First-principles data

We ran r2SCAN on a (110) slab of RuTaZr (about 11 Å thick, with cobalt in place of the outermost ruthenium) and found that its net spin moment is 0.0 μB/atom.

We ran PBEsol on the (110) facet of Co2HfSc (P4/mmm) (8.8-Å-thick slab) and found that its net spin moment is 0.0 μB/atom.